Simulation summary

At the optB88-vdW level, an isolated sheet of beta-vanadium pentoxide in P21/m (2L) shows an electron affinity (EA) of 7.5 eV. In experiments on V2O5 (Pmmn), the electron affinity is 6.46 eV.
At the DFT-LDA level, an isolated sheet of PbSb2Te4 in R-3m (1-layer) shows an electron affinity (EA) of 4.5 eV.
At the PBE+D3(BJ) level, an isolated sheet of SnSSe in P3m1 (2L) shows an electron affinity (EA) of 5.1 eV.
At the HSE06@PBE level, a zircon-type ZrSiO4(110) slab (7.0 Å thick film) shows an electron affinity (EA) of 2.8 eV.
According to r2SCAN meta-GGA, the (001) surface of rutile HfO2 in P42/mnm (9.6 Å film) has an electron affinity (EA) of 1.7 eV. When HfO2 (phase not stated) is measured, the electron affinity is 2.7 eV.
According to HSE06 hybrid DFT, a rutile titanium dioxide(001) slab in P42/mnm (14.6 Å thick film) has an electron affinity (EA) of 3.1 eV. Measurements on TiO2 (rutile, P42/mnm) find an electron affinity of 4 eV.
At the r2SCAN meta-GGA level, a RbLuOS(11-20) slab in R3m (5.5 Å thick film) shows an electron affinity (EA) of 2.0 eV.
According to r2SCAN meta-GGA, a CuPt-ordered InP0.5As0.5(11-20) slab (8.5 Å thick film) has an electron affinity (EA) of 3.9 eV.